Calculated properties

| crystal | space group | case | method | remark | result |
|---|---|---|---|---|---|
| ordered Mg$_{0.125}$Zn$_{0.875}$Se | F$\bar{4}$3m | Cr-on-Mg substitution (Cr$_{\mathrm{Mg}}$), chemically ordered alloy | DD-RSH-CAM | - | distance between Cr and its nearest neighbor Se in the +1 charge state 2.42 angstrom; Cr dopant offset from the lattice site at q = +1 0.08 angstrom; distance between Cr and its nearest neighbor Se in the 0 charge state 2.51 angstrom; Cr dopant offset from the lattice site at q = 0 0.01 angstrom; distance between Cr and its nearest neighbor Se in the -1 charge state 2.55 angstrom; Cr dopant offset from the lattice site at q = -1 0.01 angstrom |
| gaseous RuS3 | - | name: ruthenium trisulfide | binary-encounter-Bethe (BEB) theory on G0W0 levels//ωB97X-D3(BJ) | not checked against measurements | peak value of the total electron ionisation cross-section Q$_{ion}$ 16.9 Å²; electron energy at the peak of the ionisation cross section 64 eV |
| InGaZnO$_4$ glass | - | one N2 molecule, guest in the most stable position of one cell, its centre 2.12 Å from the nearest atom of the empty glass, nearest guest–host pair N–Zn at 2.06 Å | rev-vdW-DF2 on r2SCAN+rVV10 geometries | not checked against measurements; a learned potential made the glass; bonds of the glass change | insertion energy (from the gas phase, negative when bound) 1.29 eV |
| amorphous In-Zn-O with In:Zn = 1:3 | - | In atom (bonded to 6 O; 3.99 Å from the defect) at an O vacancy holding one H (charge +1; as H on metal; the missing O was bonded to 3 In and 1 Zn; nearest metals In at 2.0 Å, In at 2.3 Å, Zn at 2.6 Å, In at 2.7 Å and In at 3.6 Å) | DFT-r2SCAN | not checked against measurements; a learned potential made the glass; without the cell's charged background, about 0.2 eV higher per unit of positive charge; with the core hole its sign may differ | In 1s XPS binding energy shift (initial-state approximation) referenced to the mean of all In sites in the defect-free film -0.46 eV; initial-state In 1s core-level shift (CLS) from the same atom's binding energy in the pristine structure 0.11 eV |
| 3C-SiC | F-43m | Te on Si's site next to a vacancy of Si, in the lowest form on its migration path | DD-r2SCAN | a rival form or path lies close; not checked against measurements | minimum eigenvalue of the elastic dipole tensor P(q = +1), electron chemical potential at the VBM (positive for a defect that expands the host) -24.7 eV; intermediate principal value of the elastic dipole tensor (positive = expansive) for charge state +1, Fermi level at the VBM 4.1 eV; largest elastic dipole eigenvalue at charge +1, Fermi energy at the valence-band maximum (positive if the lattice expands) 13.2 eV |
| amorphous In-Ga-O with In:Ga = 1:2 | - | O atom (bonded to 2 In and 1 Ga; 2.48 Å from the defect) at interstitial H (charge +1; as a hydroxyl; nearest metals Ga at 2.3 Å, Ga at 2.4 Å, In at 2.5 Å, Ga at 3.0 Å and In at 3.0 Å) | DFT-r2SCAN | such values missed their lab check; a learned potential made the glass | C_Q(¹⁷O) -3.85 MHz; quadrupole asymmetry parameter η 0.61 |
| zirconium monocarbide | Fm$\bar{3}$m | vacancy-mediated Bi diffusion, on the C sublattice, in a pair with one C vacancy | RPBE on r2SCAN geometries | the same calculation in r2SCAN missed its lab check | extrinsic diffusion activation energy (fixed vacancy concentration) 3.08 eV |
| reaction of In(OH)$_2$(H$_2$O)-OZn(OH)(H$_2$O)$_2$ with HF in water breaking the In-O bond (cluster model of an In, Ga, Zn or Sn oxide such as IGZO or ITO) | - | 3 additional explicit H₂O, etchant at 1 mol L⁻¹, path starting with binding of the new group at the metal center | ωB97M-V/SMD//B3LYP-D4 | this method missed its lab check; the metal has fewer neighbors than in many solids, so may react far more easily than its film; the metal may hold too few waters; ωB97M-V's barriers on metals are below measured ones; forms with a further bridge, which can be much lower, were left out | ΔG‡(25 °C, largest rise from reactants or any earlier minimum) 34.7 kJ mol⁻¹; log10 k (Eyring, per bond, k in s⁻¹, 25 °C, 1 M etchant) 6.7 |
| Si-O bond-breaking step in wet etching of a silylated oxide or low-k film by aqueous HF$_2$⁻ (cluster model SiH(CH$_3$)$_2$-OSiH$_3$) | - | 3 additional explicit water molecules, 1 M etchant, associative mechanism | PBE0-D3(BJ)/SMD//B3LYP-D4 | this method missed its lab check | Gibbs free energy of the reactant complex relative to the separated reactants at 25 °C 32.0 kJ mol⁻¹; relative Gibbs energy of TS1 (Si-F formation, 25 °C, separated reactants taken as zero) 84.9 kJ mol⁻¹; relative Gibbs energy of the intermediate adduct (25 °C, separated reactants taken as zero) 55.9 kJ mol⁻¹; free-energy change from the separated reactants to the second transition state (Si–O bond scission accompanied by hydrogen transfer) at 25 °C 70.4 kJ mol⁻¹; relative Gibbs energy of the post-reaction complex (25 °C, separated reactants as zero) 32.4 kJ mol⁻¹ |
| an O vacancy with added 2 H near the interface of amorphous SiO2 on amorphous InGaZnO4 | - | 5.6 Å into the amorphous SiO2 from interface 2 | TASK | one site in one model; a metastable level in HSE06; the passivant doesn't stay bonded at the defect; includes a wider rearrangement of the stack; an unsure charge correction; its depth differs with its charge; the same calculation in HSE06 missed its lab check | (+4/+2) charge transition level above the VBM of amorphous InGaZnO$_4$ 2.12 eV |
| GaN | P63mc | Sc on Ga's site at the threading screw (c-type) dislocation, Burgers vector [0001], line along [0001], lowest core structure found, one defect per 10.4 Å of line | HSE06 on r2SCAN geometries | the same calculation in r2SCAN missed its lab check in Si | E$_b$ to the dislocation (E$_b$ > 0 attractive), E$_F$ − E$_{VBM}$ = 1.36 eV 0.89 eV; E$_b$ to the dislocation (E$_b$ > 0 attractive), E$_F$ − E$_{VBM}$ = 3.07 eV 1.06 eV |
| the aqueous equilibrium [Fe(C2H8N2)(H2O)4]²⁺ + C2H8N2 ⇌ [Fe(C2H8N2)2(H2O)2]²⁺ + 2 H2O | - | ligand, in any protonation state: ethylenediamine | ωB97M-V/SMD//B3LYP-D4 with no outer waters | this method missed its lab check; the method's mean absolute error on like measurements is 9.3 log units | log10 K$_{assoc}$ at T = 25 °C 8.5; Δ$_r$G° at 25 °C -48.7 kJ mol⁻¹ |
| B1 zirconium mononitride | - | Va$_{\mathrm{Zr}}$-mediated Ag$_{\mathrm{Zr}}$ diffusion, path: the lowest for long-range travel | RPBE | a rival form or path lies close; not checked against measurements | ΔP$_{min}$, lowest principal value of the transition-state elastic dipole tensor less the orientational average of the ground-state one (P > 0 for expansion) 1.6 eV; intermediate principal value of the saddle-point elastic dipole tensor relative to the orientation-averaged ground state (positive = expansive) 10.6 eV; ΔP$_{max}$, largest principal elastic dipole of the transition state after subtracting the orientation-averaged ground-state dipole (positive for dilatation of the crystal) 20.9 eV |
| c-silicon | - | Te–Te defect pair (Te$_{\mathrm{Si}}$–Te$_{\mathrm{Si}}$), charge +1, spin 1/2, about C3v symmetry, nucleus: Si with 3 Si at 2.33 to 2.35 Å and 1 Te at 2.57 Å, 4.88 Å from the atom with the most spin, mean of 3 alike | DD-PBE0 on HSE06 geometries | probably depends on the cell's size | integrated spin magnetization in the atom's Voronoi volume 0.011 electrons |
| clean Ru(0001) | - | surface Ru atom (bonded to 9 Ru, and to 2 C and Mo of the adsorbate; 0.1 Å above the adsorbate-free surface's top heavy atom) beside intact adsorbed Mo(C6H6)2, at a coverage of 0.99/nm² | RPBE ΔSCF on r2SCAN+rVV10 geometries | its lab check passed, but had no case like this; partly dissociated, with a bond stretched by over 18%; at best metastable, as a reacted form is lower | Ru 3d5/2 binding energy (referenced to the Fermi level, calibrated to one measured line) 279.79 eV; ΔE$_B$(Ru 3d5/2) relative to the substrate line -0.21 eV |
| BP (F-43m) with Sn on 3.12% of the B sites (1.3×10²¹ cm⁻³) | - | periodic array of neutral dopants, at the undoped r2SCAN lattice, no spin-orbit coupling | DFT-r2SCAN | not checked against measurements | Fermi energy measured from the bottom of the conduction band for rigid filling of the undoped host bands with as many electrons 0.304 eV; Fermi-level DOS of the undoped crystal in the rigid-band approximation (RBA) at the same electron density n 6.9e+21 per eV per cm³ |
| amorphous In-Ga oxide (In:Ga = 1:1) | - | O atom (bonded to 1 In and 2 Ga; 2.89 Å from the defect) at an O vacancy with one H 2.5 Å away (charge -1; as H on metal; the missing O was bonded to 3 In; the metals nearest to the vacant site are In at 1.6 Å, In at 1.9 Å, In at 2.2 Å, Ga at 3.2 Å and In at 3.5 Å) | DFT-r2SCAN | such values missed their lab check; a learned potential made the glass; metals trap two of the electrons, and in HSE06 such forms are almost never as stable as charge +1 | C_Q(¹⁷O) 5.93 MHz; quadrupole asymmetry parameter η 0.49 |
| amorphous Ga-Zn-O with Ga:Zn = 2:1 | - | Ga atom (with a share of the trapped electrons; neighbours O at 1.92, 2.02 and 2.03 Å; nearest metal Zn at 2.49 Å; 3.87 Å from the defect) at an O vacancy holding one H (charge -1; as H on metal; the missing O was bonded to 2 Ga and 1 Zn; nearest metals Ga at 1.7 Å, Zn at 2.0 Å, Ga at 2.5 Å, Zn at 3.0 Å and Ga at 3.1 Å) | r2SCAN ΔSCF | not checked against measurements; a learned potential made the glass; metals trap two of the electrons; without the cell's charged background, about 0.2 eV higher per unit of positive charge | Ga 2p core-level shift (CLS) from the mean Ga binding energy in the pristine film -0.67 eV |
| reaction IrCp(CO)2* → Ir(cyclo[CCHCHCHCH])(CO)2* + H* on Ir(211) precovered with 7.7 NH per nm² | - | in-plane cell area 1.82 nm² | harmonic transition-state theory on r2SCAN+rVV10//rev-vdW-DF2 | the same calculation in rev-vdW-DF2 missed its lab check on clean surfaces' barriers; may be too fast, as any rise to the separated fragments isn't counted | log₁₀ of the forward rate constant k$_f$ (s⁻¹) at 200 °C 7.4; log₁₀ of the forward rate constant k$_f$ (s⁻¹) at 300 °C 8.3; log₁₀ of the forward rate constant k$_f$ (s⁻¹) at 400 °C 9.0; log10 of the reactive uptake coefficient at 300 °C, excluding site blocking by the layer 0.0 |
| reaction MoCp(CO)2(NO)* → MoCp(CO)(NO)* + CO* on Mo(321) precovered with 10.8 NH per nm² | - | in-plane cell area 1.67 nm² | rev-vdW-DF2 | the saddle has no imaginary mode on a rigid slab; an earlier saddle may be higher | molybdenum-carbon distance in the activated complex (bond being broken) 3.27 angstrom; transition-state net Bader charge of the adsorbate -2.66 e; zero-point vibrational energy correction to the forward reaction barrier -0.04 eV |
| SiH$_2$I$_2$(ads) → SiHI$_2$(ads) + H(ads) on MoSi$_2$(112) (tetragonal, Si termination, Br precoverage 6.5 nm⁻²) | - | in-plane cell area 1.24 nm² | rev-vdW-DF2 | not checked against measurements; the surface itself rearranges; the layer rearranges into a higher form than its reference, and a lower one may exist; the layer has a lower arrangement that the search missed | Δ$_r$E for separately adsorbed species 0.08 eV |
| oxygen interstitial defect in a-In-Ga-O, In/Ga = 3/1 | - | site hosting a peroxo group at defect charge 0, one O neighboring Ga at 2.04 Å and In at 2.14 Å, its partner three In at 2.16, 2.32 and 2.40 Å, Fermi level at the bottom of the conduction band, with respect to 1/2 O$_2$ | HISS | a learned potential made the glass; not checked against measurements, and a related check on crystals missed; one site in one model; includes a lasting rearrangement of the glass | formation energy at charge -2 -0.90 eV |
| hafnia | Pca2$_1$ | N-on-O substitution (N$_{\mathrm{O}}$), O site with Hf coordination number 3 and average bond distance 2.10 Å, supercell moment 1 μB for charge +2, 0 μB for charge +1, metastable atomic arrangement for charge +2 | DD-r2SCAN | such values missed their lab check | vertical emission energy for radiative capture of an electron by the defect in charge state +2 3.44 eV; optical ionization energy (vertical) for electron detrapping from charge +1 6.34 eV; vertical emission energy for recombination of a valence band hole with the defect in charge state +1 0.54 eV; Franck-Condon photoionization energy for hole release from charge +2 3.43 eV |
| HfS2 | P-3m1 | 1T polytype, in shear on (0001) along [-1100], other stresses relaxed | rev-vdW-DF2 | the same calculation in r2SCAN+rVV10 missed its lab check; the indices depend on the axes' setting, which may be turned 180° about c from the usual one | theoretical shear strength at the first true-stress peak 0.91 GPa |
| K on Ta's site in amorphous Ta50N32O18 | - | mean over sites | DFT-r2SCAN | not checked against measurements; a learned potential made the glass | substitution energy with bulk K and bulk Ta as reference states 3.10 eV |
| loss of one H atom from adsorbed CHOH to the surface, forming HCO* and H*, on Al-terminated NiAl(100) | - | - | rev-vdW-DF2 | not checked against measurements | Δ$_r$E for separately adsorbed species -1.50 eV |
| P42/mnm phase of SnO$_2$ in which arsenic substitutes for 2.08% of the tin atoms (5.7×10²⁰ dopants per cm³) | - | periodic charge-neutral doping, pristine r2SCAN lattice constants, SOC not included | TASK on r2SCAN geometries | the same calculation in HSE06 missed its lab check | calculated band-gap change ΔE$_g$ for jellium electron doping of the pure host to the same carrier concentration -0.010 eV; optical gap widening in a charged cell of the undoped host with as many extra electrons and a uniform positive background 0.949 eV; electron optical effective mass (undoped host, same electron concentration, jellium background) 0.357 mₑ; bare plasma energy of the jellium-doped host at the same electron density 1.49 eV |
| LaF3(0001) | - | ligand transfer F* + SiBr(CH3)3 → Br* + SiF(CH3)3, which hands Br to a top La atom (originally bonded to 9 F), 1.33 nm² cell | transition-state theory on RPBE//r2SCAN+rVV10 | r2SCAN+rVV10 missed its lab check on barriers | log10 of the pseudo-first-order rate constant in s⁻¹ per free site, from the gas at 1 Torr and 150 °C -19.4; log10 of the pseudo-first-order rate constant in s⁻¹ per free site, from the gas at 1 Torr and 250 °C -15.8; log10 of the pseudo-first-order rate constant in s⁻¹ per free site, from the gas at 1 Torr and 350 °C -13.3 |
| F-decorated N dangling bond with two Si neighbours near the interface of Si$_3$N$_4$ on the polar surfaces of GaN | - | 2.7 Å from the Ga-face GaN (0001) interface (interface 1) into the amorphous Si$_3$N$_4$ | DFT-r2SCAN | one site in one model; the site was built around H, so may be tight; a lower structure may be missing; the passivant doesn't stay bonded at the defect; the defect moves or rebonds away from this site; not checked against measurements | F binding energy (positive if bound) relative to interstitial F 4.7 Å into amorphous Si$_3$N$_4$, Fermi level at mid-gap of GaN -0.75 eV; F binding energy (positive if bound) relative to interstitial F 4.7 Å into amorphous Si$_3$N$_4$, Fermi level at the CBM of GaN -0.99 eV |
| hydroxylated monoclinic ZrO$_2$ ($\bar{1}$11) facet with 4.5 μ-OH groups per nm² | - | C atom (in C11H19O2; bonded to 3 H and C; one of 6 alike) of reacted 2,2,6,6-tetramethyl-3,5-heptanedione (enol) (split into C11H19O2 (on Zr) and H (on O)), at a coverage of 0.56/nm² | r2SCAN ΔSCF on r2SCAN+rVV10 geometries | not checked against measurements; other products may be lower | core-level C 1s binding-energy shift (relative to C bonded to 3 H and C in gaseous Hthd, a mean over 6 such atoms) -0.84 eV; initial-state part of the C 1s shift (relative to C bonded to 3 H and C in gaseous Hthd, a mean over 6 such atoms) 0.18 eV; final-state (screening) part of the C 1s shift (relative to C bonded to 3 H and C in gaseous Hthd, a mean over 6 such atoms) -1.02 eV |
| the gas-phase ligand exchange Sc(N(CH3)2)3 + SiH2Cl2 → Sc(N(CH3)2)2Cl + SiH2ClN(CH3)2 | - | - | ωB97M-V//ωB97X-D3(BJ) | not checked against measurements | H(products) − H(reactants) at 298 K -109.1 kJ mol⁻¹; ΔG of reaction at 100 °C and 1 bar -113.1 kJ mol⁻¹; ΔG of reaction at 200 °C and 1 bar -114.1 kJ mol⁻¹; ΔG of reaction at 300 °C and 1 bar -115.0 kJ mol⁻¹; ΔG of reaction at 400 °C and 1 bar -115.9 kJ mol⁻¹ |
| the reaction Al(C2H5)(hfac)* → Al(hfac)* + C2H5* on Al/Cu-terminated θ-CuAl2(101) | - | hfac: hexafluoroacetylacetonate | RPBE//rev-vdW-DF2 | - | E$_a$ from the adsorbed reactant 0.83 eV |